First-principles data

* ScIn3O4Cl2Br2 in Fmm2: r2SCAN+D3(BJ) mean distance from In to its 4 nearest neighbours 2.192 Å
* AlAs4Ga3In2P2 in #1: DFT-HSE06 mean distance from In to its 4 nearest neighbours 2.599 Å
* As2GaIn3PSb in #6: DFT-r2SCAN mean distance from In to its 4 nearest neighbours 2.664 Å
* As3B2GaInSb in #8: DFT-r2SCAN mean distance from In to its 4 nearest neighbours 2.601 Å, mean distance from Ga to its 4 nearest neighbours 2.498 Å
* AlCdInSeTe3 in #1: DFT-r2SCAN mean distance from In to its 4 nearest neighbours 2.767 Å
* AlInS3 in #9: DFT-HSE06 mean distance from In to its 4 nearest neighbours 2.489 Å, mean distance from Al to its 4 nearest neighbours 2.271 Å
* GaIn3N4 in #8: DFT-r2SCAN mean distance from In to its 4 nearest neighbours 2.152 Å, mean distance from Ga to its 4 nearest neighbours 2.007 Å
* Ga3InTe10 in #8: r2SCAN+D3(BJ) mean distance from In to its 4 nearest neighbours 2.807 Å, mean distance from Ga to its 4 nearest neighbours 2.663 Å